## amorphous Al2O3, reaction Al-O + CH3OH → Al-OCH3 + H-O of one molecule with one Al-O bond, at one 1.91 Å bond picked as typical, with the attacked Al bonded to 5 O, and the leaving O to 4 Al at angles of 91°, 92° and 156° to the bond, before the molecule comes
r²SCAN+rVV10 results
remark: a learned potential made the glass
net Bader charge of the aluminum atom under attack: 2.50 e
leaving O Bader charge: -1.68 e

## AlN (amorphous), reaction Al-N + H2O → Al-OH + H-N of one molecule with one Al-N bond, at one 1.83 Å bond picked as typical, with the attacked Al bonded to 4 N, and the leaving N to 4 Al at angles of 104°, 108° and 114° to the bond, in the product
r²SCAN+rVV10 results
remark: a learned potential made the glass; other bonds change too; the molecule falls apart with no barrier; the attacked bond doesn't fully break
net Bader charge of the aluminum atom under attack: 2.44 e
leaving N Bader charge: -2.00 e
Bader effective charge of the O atom originating from the molecule: -1.59 e
transferred-H Bader charge: 0.34 e